When rhombohedral Al(HF₂)F₂ in R3 is calculated with r2SCAN meta-GGA, the compression modulus is 30 GPa.
When Zr2V3Ir in P63/mmc is calculated with r2SCAN meta-GGA, the compression modulus is 185 GPa.
We ran GGA-PBE on chalcopyrite NaPN₂ and found that its compression modulus is 130 GPa.
We ran r2SCAN+rVV10 on Ca2PI in R-3m and found that its compression modulus is 38 GPa.
We ran r2SCAN+U on cubic manganese(VI) oxide (MnO₃) in Pm3̄m (treated as non-magnetic) and found that its compression modulus is 215 GPa.
When monoclinic palladous sulfate (PdSO₄) in C2/c is calculated with r2SCAN meta-GGA, the compression modulus is 25 GPa.
When tetragonal MgTi₂Rh₄Pd₅ in P4/mmm is calculated with r2SCAN meta-GGA, the compression modulus is 192 GPa.
When orthorhombic TiV₂Si₆ in C222 is calculated with r2SCAN meta-GGA, the compression modulus is 175 GPa.
We ran r2SCAN+rVV10 on magnesite (magnesium carbonate) and found that its compression modulus is 122 GPa. As measured, it has a bulk modulus of 114 GPa (magnesite, single crystal, 298 K, adiabatic).
When LuAuAl in P-6m2 (no spin) is calculated with r2SCAN meta-GGA, the compression modulus is 103 GPa.
When tetragonal LaAu₂Ga₂ in P4/nmm (treated as non-magnetic) is calculated with r2SCAN meta-GGA, the compression modulus is 102 GPa.
We ran r2SCAN meta-GGA on Gd2CCl in R-3m and found that its compression modulus is 73 GPa.
We ran GGA-PBE on tetragonal copper monoxide (CuO) in P4₂/mmc and found that its compression modulus is 144 GPa.
We ran r2SCAN meta-GGA on tetragonal ZrHgGeTe in P4/nmm and found that its compression modulus is 31 GPa.
We ran r2SCAN meta-GGA on FeNi2Zn in I4/mmm and found that its compression modulus is 182 GPa.
When trigonal SrZn₂As₂ in P3̄m1 is calculated with r2SCAN meta-GGA, the compression modulus is 62 GPa.